| Crystal | Symmetry | System | Method | Calculated VBM–CBM gap [eV] |
|---|---|---|---|---|
| Ga2Se2Te | R-3m | - | rVV10 | 0.00 |
| Cu2InAlO4 | P-3m1 | +1.5% biaxial strain in the (10-10) plane | HSE | 2.00 |
| AlSc₂N₃ | P-3m1 | - | GW (G0W0 from PBE) | 1.41 |
| ordered AlTe₀.₅Se₀.₂₅S₀.₂₅ | P3m1 | under uniaxial strain of +2% in the [1-100] direction | HSE06@PBE | 1.43 |